Compound, Case, Method, Remark, Result
S on N's site with added H near the interface of Al2O3 on GaN(0001), "4.1 Å into the GaN from interface 1, the Ga face, (0001), of GaN against Al2O3", DFT-HSE06, one site in one model; a metastable level; this method missed its lab check, "E(+1/0) − EV, with EV of GaN 1.58 eV"
"Ga DB (N_3 back-bonds) with added O, Si3N4 on polar GaN, near-interface", "0.6 Å into the GaN from interface 1, the Ga face, (0001), of GaN against Si3N4", TASK, one site in one model; a metastable level in HSE06; the glass itself may hold the carrier; a lower structure may be missing; the passivant also bonds to other atoms; the defect moves or rebonds away from this site; the same calculation in HSE06 missed its lab check, "E(+1/0) − EV, with EV of GaN 0.51 eV; E(0/-1) − EV, with EV of GaN 0.11 eV"
a Ga dangling bond (backed by three N) with added SH near the interface of Al2SiO5 on GaN(0001), "0.8 Å into the GaN from interface 1, the Ga face, (0001), of GaN against Al2SiO5", DFT-HSE06, one site in one model; a metastable level; a lower structure may be missing; the passivant also bonds to other atoms; a nearby site is lower; a lower state of another sort isn't counted; includes a wider rearrangement of the stack; its depth differs with its charge; this method missed its lab check, "E(+2/+1) − EV, with EV of GaN 2.91 eV"
near-interface H_i at the GaN(1-100)/SiO2 interface, "3.3 Å into the amorphous SiO2 from interface 1, bonded to 1 O at charge +1, bonded to 1 Si at charge -1", DFT-HSE06, one site in one model; a metastable level; this method missed its lab check, "E(0/-1) − EV, with EV of GaN 1.61 eV; E_CBM(GaN) − ε(0/-1) 1.60 eV; ε(0/-1) − E_VBM, a-SiO2 2.60 eV; trap depth below the conduction band of amorphous SiO2, 0/-1 transition 4.87 eV"